Simulation summary

Ag2Mo3O9(SeO3) (space group P21/c, No. 14) by DFT-r2SCAN -> Ag 4d orbital occupancy per atom 9.8, barycentre of the filled part of the Ag 4d band referenced to the valence band edge E_v -1.34 eV, Mo 4d orbital occupancy per atom 3.4, barycentre of the filled part of the Mo 4d band referenced to the valence band edge E_v -5.28 eV, Se 4p orbital occupancy per atom 2.1, barycentre of the filled part of the Se 4p band referenced to the valence band edge E_v -5.45 eV
C10H10N2O4 (space group P21/c) by r²SCAN+rVV10 -> N 2p orbital occupancy per atom 3.4, barycentre of the filled part of the N 2p band referenced to the valence band edge E_v -2.23 eV